DFT results

## AgCuBeSiTe4 (I-4)
HSE06 hybrid DFT results
calculated VBM–CBM gap: 0.82 eV

## Sc2Zr3ZnSb3 (P63/mcm)
r2SCAN+rVV10 results
V/N: 20.8 Å³/atom